the pre-reactive complex for the protonolysis reaction MoCl$_4$ + PH$_3$ → Mo(PH$_2$)Cl$_3$ + HCl in the gas phase (S = 1) was studied in PW6B95-D3(BJ)//ωB97X-D3(BJ) (remark: not checked against measurements), where its ΔH_298 with respect to the isolated reactants equals -63.1 kJ/mol.

an intermediate of the gas-phase ligand exchange Rh(acac)(cod) + AlCl3 → Rh(cod)Cl + Al(acac)Cl2 (singlet, with both the old and the new bonds; acac: acetylacetonate, cod: 1,5-cyclooctadiene) was studied in r²SCAN-D4//ωB97X-D3(BJ) (remark: not checked against measurements), where its ΔH_298 with respect to the isolated reactants equals -148.5 kJ/mol.

Within ωB97M-V//ωB97X-D3(BJ), the post-reactive complex for MoF$_5$ + SiH(CH$_3$)$_3$ → MoHF$_4$ + SiF(CH$_3$)$_3$ (ligand exchange, gas phase) (total electron spin 1/2) (remark: not checked against measurements) is found to have a ΔH_298 with respect to the isolated reactants of -102.9 kJ/mol.

Within ωB97M-V//ωB97X-D3(BJ), the pre-reactive complex for the protonolysis reaction Hf(OH)$_2$I$_2$ + H$_2$O → Hf(OH)$_3$I + HI in the gas phase (multiplicity = 1) (remark: not checked against measurements) is found to have a ΔH_298 with respect to the isolated reactants of -67.4 kJ/mol.

Within ωB97M-V//ωB97X-D3(BJ), the product complex of the gas-phase abstraction Ni(tmeda)Cl2 + O → Ni(CH3N(CH2)CH2CH2N(CH3)CH3)Cl2 + OH (triplet; tmeda: tetramethylethylenediamine) (remark: not checked against measurements; spin-contaminated) is found to have a ΔH_298 with respect to the isolated reactants of -131.5 kJ/mol.

Within PBE0-D3(BJ)//ωB97X-D3(BJ), the reactant complex of the gas-phase abstraction Ni(EtCp)2 + F → Ni(cyclo[C(CHCH3)CHCHCHCH])(EtCp) + HF (doublet) (remark: not checked against measurements) is found to have a ΔH_298 with respect to the isolated reactants of -210.0 kJ/mol.

the pre-reactive complex for the protonolysis reaction Al(CH$_3$O)$_2$Cl + CH$_3$OH → Al(CH$_3$O)$_3$ + HCl in the gas phase (multiplicity = 1) was studied in r²SCAN-D4//ωB97X-D3(BJ) (remark: not checked against measurements), where its ΔH_298 with respect to the isolated reactants equals -111.8 kJ/mol.

the product complex of the gas-phase abstraction Rh(EtCp)(CO)2 + F → Rh(cyclo[C(CHCH3)CHCHCHCH])(CO)2 + HF (total electron spin 1/2) was studied in r²SCAN-D4//ωB97X-D3(BJ) (remark: not checked against measurements), where its ΔH_298 with respect to the isolated reactants equals -243.5 kJ/mol.